Computed values

Crystal, Case, Method, Remark, Bader charge of O (ground state) [e], "Bader charge of O (with the core hole, counting its charge) [e]"
"hydroxylated monoclinic HfO₂(-111) surface (2.3 terminal OH/nm², 2.3 bridging OH/nm²)", "surface O atom (bonded to Hf, and to Hf of the adsorbate; accepting an H bond from O; level with the adsorbate-free surface's top heavy atom) beside the adsorbed product of the step O-Hf(NEtMe)3* + O → O-Hf(NEtMe)2(NMeCHMe)* + OH (earlier: Hf(NEtMe)4 binds at O-H and loses NEtMe as HNEtMe), surface coverage 0.76 nm⁻²", r²SCAN on r²SCAN+rVV10 geometries, the product may have lower forms, -1.24, -0.75